With r2SCAN+rVV10, we obtain for the (010) monoclinic Ga2NP surface in #8 (3.5 Å thick film) a calculated Eg of 2.76 eV.
With HSE06, we obtain for orthorhombic YbLaSeS2 in #36 (remark: 4f levels left out) a calculated Eg of 1.45 eV.
Calculations on trigonal Ga2AlCu3Te6 in #157 with OFR2 yield a calculated Eg of 0.00 eV.
Calculations on monoclinic ordered Cs0.5Rb0.5AgS3 in #5 with r2SCAN50 yield a calculated Eg of 4.86 eV.